Computed values

monoclinic Ge2Sb2SeTe4 in Cm (-3% biaxial strain parallel to (010)) was studied in PBEsol, where its longest distance from Sb to its first shell of neighbours equals 3.103 Å and its strain normal to the (010) plane equals 0.331 %.
Within PBEsol, orthorhombic GaInPSb in Pmm2 (-0.8% biaxial strain parallel to (010)) is found to have a longest distance from Sb to its first shell of neighbours of 2.749 Å and a strain normal to the (010) plane of 0.523 %.